[HSE06] c-elemental silicon, (Al_Si + Al_Si) complex, charge -1, spin 1/2, about D3d symmetry, nucleus: Si with 4 Si at 2.35 to 2.36 Å, 7.59 Å from the atom with the most spin, mean of 6 alike (remark: the isotropic part lacks core polarization): ²⁹Si a_iso = -2.55 MHz, ²⁹Si anisotropic hyperfine parameter b (with A∥ = a + 2b) = -0.80 MHz
[PBEsol on HSE06 geometries] 4H-carborundum, (N_C + P_C) complex, 4H polytype, charge +1, spin 1/2, on the hexagonal site of C and the hexagonal site of C, about C1 symmetry, nucleus: Si with 2 C at 1.85 Å, 1 N at 1.88 Å and 1 P at 2.20 Å, with the most spin (remark: sensitive to the k-mesh; the isotropic part lacks core polarization): ²⁹Si a_iso = -67.9 MHz, ²⁹Si anisotropic hyperfine parameter b (with A∥ = a + 2b) = -19.8 MHz